TaCrSi (space group Pnma) by r²SCAN => highest magnetic moment on any atom 2.25 μ_B, spontaneous magnetization 0.00 T, Fermi-level spin polarization magnitude 0.0 %, E(lowest non-FM order) − E(FM) -126 meV per magnetic atom
K2GeO2F2 (space group #139) by r²SCAN => mass density 3.92 g/cm^3, energy relative to the most stable decomposition products 145 meV per atom, atomisation energy per atom 4.18 eV per atom
KLiSe (space group #129) by HSE06 => calculated direct gap Eg^dir 3.54 eV, mass density 2.83 g/cm^3, energy relative to the most stable decomposition products -39 meV per atom
Ra2MgMoO6 (space group #164) by r2SCAN+rVV10 => formation energy per atom -2.72 eV per atom
Zr8O (space group #225) by r²SCAN => formation energy per atom -0.61 eV per atom
NbNiB2 (space group #62), spin-unpolarized by PBE => formation energy per atom -0.33 eV per atom
RbInH2 (space group #12) by r²SCAN => atomic volume 25.9 Å³ per atom
TiFeSb (space group F-43m), transition: Curie by PBE force theorem, Monte Carlo => Curie temperature TC from force-theorem exchange parameters 360 K
Gd2Au (space group #62) by r²SCAN => formation energy per atom -0.62 eV per atom
EuCr2Si2B (space group #123) by PBE => highest magnetic moment on any atom 6.45 μ_B, spontaneous magnetization 0.78 T, Fermi-level spin polarization magnitude 16 %
Rb3BO3 (space group Cmcm), no spin by PBE => atomic volume 23.4 Å³ per atom
LiOH·3H2O (space group #1) by r2SCAN+rVV10 => mass density 1.50 g/cm^3, atomisation energy per atom 3.64 eV per atom
GdB5O9 (space group P1), U: 5, valence: 3 by r2SCAN+U, with Gd³⁺ and U = 5 eV => band gap calculated using r²SCAN+U with explicit 4f electrons 5.24 eV
Ti3Pd4Sb4 (space group #215) by PBE => mass density 7.38 g/cm^3, atomisation energy per atom 4.33 eV per atom
LiH7S4O16 (space group #2) by r2SCAN+rVV10 => magnetic moment 0.00 Bohr magnetons per atom
Li2TaF7 (space group #160) by r²SCAN => mass density 3.39 g/cm^3, energy relative to the most stable decomposition products 77 meV per atom
Ir2ZrGa (space group #139) by PBE => shear modulus G 77 GPa, modulus of elasticity in tension 206 GPa
K3LaBi2 (space group #11) by r2SCAN+rVV10 => mass density 4.76 g/cm^3, atomisation energy per atom 2.67 eV per atom
Ca3Au4Ga4 (space group #71) by r²SCAN => magnetic moment 0.00 Bohr magnetons per atom
Co2(PO4)Cl (space group #15) by r2SCAN+U (remark: the magnetic order is undecided) => highest magnetic moment on any atom 2.61 μ_B, spontaneous magnetization 0.00 T, E(lowest non-FM order) − E(FM) -15 meV per magnetic atom
SbBO3 (space group #161) by HSE06 => calculated direct gap Eg^dir 4.72 eV
Sc3Zr5Co4Si8 (space group #6) by PBEsol => magnetic moment 0.00 Bohr magnetons per atom
BaCaFe2O5 (space group #83) by r²SCAN => formation energy per atom -2.23 eV per atom
LiCrTcO4 (space group #44) by r²SCAN => formation energy per atom -2.10 eV per atom